Simulation summary

Crystal  Space group  System  Method  Remark  Result
C1 Si3  No. 31  under biaxial strain of -1.5% in the (100) plane, other dimensions fixed  r2SCAN meta-GGA  -  electronic density of states near the Fermi level (within about 0.2 eV) 0.058 states/eV per atom; E_strained − E_unstrained 8.058 meV atom⁻¹; mean biaxial stress (tension positive) -6.000 GPa
CdZnGe2Bi4  I-4  -1.5% biaxial strain in the (001) plane  GGA-PBEsol  -  electronic density of states near the Fermi level (within about 0.2 eV) 0.133 states/eV per atom; E_strained − E_unstrained 2.183 meV atom⁻¹; mean biaxial stress (tension positive) -0.698 GPa
Nb3MoRu2  Cmmm  -  optB88-vdW  -  electronic density of states near the Fermi level (within about 0.2 eV) 0.807 states/eV per atom
C1 Ge6 Si1  No. 160  under uniaxial strain of +1% in the [0001] direction, other dimensions fixed  DFT-LDA  -  electronic density of states near the Fermi level (within about 0.2 eV) 0.064 states/eV per atom; E_strained − E_unstrained 1.197 meV atom⁻¹; stress along the uniaxial loading direction (positive for tension) 2.017 GPa
MoGe2  Fddd  on the lattice of TiGe2  vdW-DF2  -  electronic density of states near the Fermi level (within about 0.2 eV) 0.377 states/eV per atom
Y4AsTe3  Cmmm  -  vdW-DF-C09  -  electronic density of states near the Fermi level (within about 0.2 eV) 0.413 states/eV per atom
Ca2 Cu2 In1  No. 71  in the Ba2Cu2In lattice  HSE12s  -  electronic density of states near the Fermi level (within about 0.2 eV) 0.378 states/eV per atom
Co1 Si1 Ta4  No. 97  [110] axis strained uniaxially by +1.6%  r2SCAN meta-GGA  -  electronic density of states near the Fermi level (within about 0.2 eV) 0.870 states/eV per atom; E_strained − E_unstrained 3.918 meV atom⁻¹; stress along the uniaxial loading direction (positive for tension) 4.865 GPa
Ti4IrZn3  P4/mmm  on the lattice of Sc4IrZn3  r2SCAN+SOC  -  electronic density of states near the Fermi level (within about 0.2 eV) 0.886 states/eV per atom
Ca1 La1 Ni2 Si4  No. 38  -  r2SCAN meta-GGA  -  electronic density of states near the Fermi level (within about 0.2 eV) 0.395 states/eV per atom
Mo1 S3  No. 74  +1% (001) biaxial strain  DFT-LDA  -  electronic density of states near the Fermi level (within about 0.2 eV) 0.697 states/eV per atom
Au4 Bi2 Ge1 S1  No. 121  in the In4GeBi2S lattice  r2SCAN+D3(BJ)-ATM  -  electronic density of states near the Fermi level (within about 0.2 eV) 0.670 states/eV per atom
Ba3 Mg1 O1  No. 221  -1% (001) biaxial strain  SCAN  -  electronic density of states near the Fermi level (within about 0.2 eV) 0.883 states/eV per atom; E_strained − E_unstrained 0.107 meV atom⁻¹; mean biaxial stress (tension positive) -0.153 GPa
Cu2ZrP2  P-3m1  on the lattice of Cu2ZrAs2  HSE12  -  electronic density of states near the Fermi level (within about 0.2 eV) 0.065 states/eV per atom
Bi1 Ga2 Sb1  No. 122  -  GGA-PBEsol  -  electronic density of states near the Fermi level (within about 0.2 eV) 0.041 states/eV per atom
Nb2 Te6 Zr1  No. 162  -  HSE06 hybrid DFT  -  electronic density of states near the Fermi level (within about 0.2 eV) 0.528 states/eV per atom
Au1 Ge2  No. 15  -  HSE03  -  electronic density of states near the Fermi level (within about 0.2 eV) 0.349 states/eV per atom
Mo1 Nb1 Si1  No. 189  -  GGA-PBEsol  -  electronic density of states near the Fermi level (within about 0.2 eV) 0.390 states/eV per atom; polycrystalline shear modulus in the Voigt-Reuss-Hill approximation 121.1 GPa; VRH-averaged elastic modulus E 309.6 GPa; elastic stiffness c11 390.6 GPa; elastic stiffness c12 164.3 GPa; elastic stiffness c13 161.8 GPa
Al1 Ca3 N1  No. 221  -  GGA-PBEsol  -  electronic density of states near the Fermi level (within about 0.2 eV) 0.731 states/eV per atom; orientationally averaged unscreened plasma frequency 3.506 eV; ⟨ρλ⟩ (orientational average) 16.33 10⁻¹⁶ Ω m²
Fe2 In1 Mn1  No. 225  -  PBEsol+SOC  -  electronic density of states near the Fermi level (within about 0.2 eV) 0.754 states/eV per atom; maximum local spin moment 2.772 Bohr magnetons; highest atom-resolved orbital moment m_L in absolute value 0.023 Bohr magnetons
Mo1 Se2  No. 136  -  r2SCAN+SOC  -  electronic density of states near the Fermi level (within about 0.2 eV) 0.663 states/eV per atom
Cu2 Pt1 Ti1  No. 63  -  LAK  -  electronic density of states near the Fermi level (within about 0.2 eV) 0.748 states/eV per atom
Fe2 Gd2 Mn1  No. 71  -  GGA-PBEsol  -  electronic density of states near the Fermi level (within about 0.2 eV) 1.122 states/eV per atom; spin polarization near the Fermi level 0.91 %; polycrystalline shear modulus in the Voigt-Reuss-Hill approximation 33.98 GPa; VRH-averaged elastic modulus E 92.29 GPa; maximum local spin moment 7.114 Bohr magnetons; ν_H 0.358
Ge3 Si1 Sr1  No. 107  -  PBEsol+D3(BJ)  -  electronic density of states near the Fermi level (within about 0.2 eV) 0.386 states/eV per atom
Ni1 Pd1 Sn4  No. 123  -  DFT-LDA  -  electronic density of states near the Fermi level (within about 0.2 eV) 0.425 states/eV per atom
Ge1 Ru1 Zr2  No. 11  in the Zr2CoGe lattice  r2SCAN+rVV10  -  electronic density of states near the Fermi level (within about 0.2 eV) 0.628 states/eV per atom
Ga1 Os1 Tl1  No. 107  -  GGA-PBEsol  -  electronic density of states near the Fermi level (within about 0.2 eV) 0.218 states/eV per atom; ⟨v_F⟩ 4.941 10⁵ m/s; polycrystalline shear modulus in the Voigt-Reuss-Hill approximation 56.36 GPa; VRH-averaged elastic modulus E 144.4 GPa; elastic stiffness c11 203.0 GPa; elastic stiffness c12 124.6 GPa
In2B3P2Sb3  Imm2  -  AM05  doubtful  electronic density of states near the Fermi level (within about 0.2 eV) 0.190 states/eV per atom
FeCo2AlC  P4/mmm  +2% biaxial strain in the (100) plane  revTPSS  -  electronic density of states near the Fermi level (within about 0.2 eV) 0.566 states/eV per atom; spin polarization near the Fermi level 7.18 %; maximum local spin moment 0.717 Bohr magnetons
NbNi6Sn  P4/mmm  -  HSE06 hybrid DFT  -  electronic density of states near the Fermi level (within about 0.2 eV) 0.435 states/eV per atom; polycrystalline shear modulus in the Voigt-Reuss-Hill approximation 88.26 GPa; VRH-averaged elastic modulus E 230.9 GPa; elastic stiffness c11 299.6 GPa; elastic stiffness c12 150.9 GPa; elastic stiffness c13 155.6 GPa
Mn3Co4Ge2  P-3m1  -  HISS  -  electronic density of states near the Fermi level (within about 0.2 eV) 0.152 states/eV per atom; spin polarization near the Fermi level 22.07 %; maximum local spin moment 4.196 Bohr magnetons
Ca2 Mg1 Ni2  No. 71  -  HSE06 hybrid DFT  -  electronic density of states near the Fermi level (within about 0.2 eV) 0.359 states/eV per atom